Calculated properties

crystal  space group  case  theory  remark  result  experiment
(010)-oriented CsK$_{2}$Br$_{3}$ surface  Immm  6.9 Å slab  HSE  -  computed band gap 5.37 eV  -
(10$\bar{1}$0)-oriented InAl$_{2}$P$_{2}$As surface  P6$_{3}$mc  6.9 Å slab  HISS  -  computed smallest direct gap 2.161 eV  -
fct FePt  -  Ni incorporated on the Fe sublattice (NiFe), 1/16 substitution  MACE-MPA-0 (machine-learned potential)  -  substitution energy 0.11 eV  -
Ga$_{2}$Al$_{2}$PAs$_{3}$  Amm2  Cd incorporated on the Al sublattice (CdAl) (next to 2 As and 2 P), 1/8 substitution  WC  doubtful: it includes the strain energy of another functional's geometry  substitution energy 1.54 eV  -
Ga$_{4}$P$_{2}$AsSb  P222$_{1}$  Ge incorporated on the P sublattice (GeP) (site 1 of 2), 1/8 substitution  GGA-PBEsol  doubtful  net spin moment of the cell 0.155 μB; largest spin moment on one atom 0.029 μB  -
BeTe  R$\bar{3}$m  As incorporated on the Te sublattice (AsTe), 1/26 substitution  HSE06+D3(BJ)  -  computed widest gap near the Fermi level 2.374 eV; computed gap between filled and empty levels 0.000 eV  undoped BeTe (F-43m): band gap 2.8 eV
Al6C3N2  R-3m  -  r²SCAN  -  lattice constant a 3.257 Å; lattice constant c 40.26 Å  a = 3.248, c = 40.03 Å (X-ray diffraction)
YGaGe  P3m1  (11-20) surface, 6.2 Å film  LDA  doubtful: the cell's symmetry or starting geometry may have kept it from a lower structure  work function 4.34 eV  -
Mo$_{9}$NiSi$_{6}$  C2  neutral vacancy on the Mo sublattice (VMo) (15-fold site), pure-element reservoirs, 32-atom supercell  HSE  doubtful: it includes the strain energy of another functional's geometry  defect formation energy 2.23 eV  -
TaTi3C4  Cmmm  neutral C vacancy (next to 2 Ta and 4 Ti), 32-atom cell, from the pure elements  HSE  doubtful: it includes the strain energy of another functional's geometry  defect formation energy 0.93 eV  -
CaRh$_{2}$Ge$_{2}$  P4/nmm  -  GGA-PBEsol  -  density of states within about 0.2 eV of the Fermi level 0.451 states/eV per atom; shear modulus (Hill average) 36.22 GPa; Young's modulus (Hill average) 99.47 GPa; elastic constant C11 172.2 GPa; elastic constant C12 100.8 GPa; elastic constant C13 114.9 GPa  -
(10$\bar{1}$0)-oriented SrIrRh$_{2}$Ga$_{4}$ surface  R$\bar{3}$m  6.1 Å slab  r²SCAN  -  work function 3.85 eV  -
Fe2Pt  Pnma  neutral Fe vacancy (site 2 of 2), 24-atom cell  GGA-PBEsol  -  mean outward shift of the defect site's first shell of neighbours -0.021 Å; largest shift of a host atom 0.088 Å  -
(10$\bar{1}$0)-oriented YCuZn surface  P$\bar{6}$2m  18.3 Å slab  GGA-PBEsol  -  surface energy 1.64 J/m²  -
InAl$_{5}$As$_{6}$  Pm  -  r²SCAN  -  volume 23.7 Å³ per atom  -
Ga$_{2}$SbBi  I$\bar{4}$2d  -  r²SCAN  -  density of states within about 0.4 eV of the Fermi level 0.042 states/eV per atom  -
(11$\bar{2}$0)-oriented AcScTeO$_{6}$ surface  P312  10.7 Å slab  LDA  doubtful: it includes the strain energy of another functional's geometry  surface energy 1.38 J/m²  -
(10$\bar{1}$0)-oriented GdNiAl surface  P$\bar{6}$2m  17.7 Å slab  GGA-PBEsol  -  mean distance to the nearest neighbour 2.636 Å; distance between the film's outermost nuclei 16.79 Å; shortest distance between two atoms 2.485 Å  -
Sr2Ag  Pnma  (100) surface, 8.8 Å film  PET-OMAD-S (machine-learned potential)  -  surface energy 0.37 J/m²  -
In$_{6}$P$_{4}$AsSb  C2  neutral vacancy on the P sublattice (VP) (site 1 of 4), pure-element reservoirs, 36-atom supercell  r²SCAN  -  defect formation energy 2.74 eV  -
(101)-oriented MnIr$_{2}$Al$_{3}$ surface  P4/mmm  11.2 Å slab  r2SCAN+rVV10  -  net moment 0.52 μB per atom  -
(100)-oriented Hf$_{2}$CuIn surface  I4/mmm  11.0 Å slab  HSE  -  computed band gap 0.00 eV  -
rocksalt MgS  Fm$\bar{3}$m  -  GGA-PBEsol  -  mean electronic relative permittivity 5.479; long-wavelength refractive index (mean over directions) 2.341; birefringence (extraordinary less ordinary index) 0.000  electronic permittivity 5.11 (rock-salt), refractive index 2.271 (at 589 nm, 298 K)
(110)-oriented Pd$_{4}$Te surface  P$\bar{4}$2$_{1}$c  11.4 Å slab  GGA-PBEsol  -  work function 4.60 eV  -